## orthorhombic NaLi$_{2}$Lu$_{3}$Rh$_{3}$Sb$_{3}$ (space group Imm2, No. 44)
DFT-r2SCAN results
average nearest-neighbor distance around Na (CN = 8): 2.888 Å

## tetragonal TaAu$_{5}$ (space group P4/mmm, No. 123), (110) facet, 6.2 Å film
DFT-PBEsol results
vacuum work function: 4.87 eV